{"formula": "hydroxylated α-cristobalite SiO2(101) (single silanols, 4.9 OH/nm²)", "case": "band of the O-C stretch of CH2 bonded to C and O (mixed with the skeletal bend at CH2 bonded to C and O; rock of CH2 bonded to C and O; the lower in wavenumber of 2 such; one mode per cell) at the reacting site after the step O-HfCl3* + glycol → O-HfCl2(OCH2CH2OH)* + HCl (earlier: HfCl4 binds at O-H and loses Cl as HCl), 1.6 nm² supercell", "xc": "rev-vdW-DF2", "remark": "the product may have lower forms", "average bond length for the stretching mode [angstrom]": 1.457}